Simulation summary

Cs dissolved interstitially in amorphous silicon nitride SiN:H with 20% H, total cell charge +1, mean over cells of the lowest-energy site
functional: r2SCAN
remark: the glass is a bond-switching model; the guest binds to a flaw of the glass in some cells
QTAIM charge of Cs: 0.85 e
net spin moment: 0 μ_B

one Cs atom on free-standing monolayer 1H-TaS2 with one S vacancy in the upper face, where it lands from below
functional: rev-vdW-DF2
QTAIM charge of Cs: 0.89 e
local magnetic moment on the Cs atom from Hirshfeld partitioning: 0.00 μ_B
net spin moment: 0 μ_B
shortest Cs–S interatomic distance: 3.30 angstrom

one Cs atom on free-standing monolayer 1H-MoSe2 with one Se vacancy in the upper face, where it lands from below
functional: r2SCAN+rVV10
QTAIM charge of Cs: 0.89 e
local magnetic moment on the Cs atom from Hirshfeld partitioning: 0.00 μ_B
net spin moment: 1 μ_B
shortest Cs–Se interatomic distance: 3.49 angstrom

one Cs atom on free-standing graphene with a single C vacancy, where it lands
functional: r2SCAN+rVV10
QTAIM charge of Cs: 0.89 e
local magnetic moment on the Cs atom from Hirshfeld partitioning: 0.01 μ_B
net spin moment: 1 μ_B
shortest Cs–C interatomic distance: 3.07 angstrom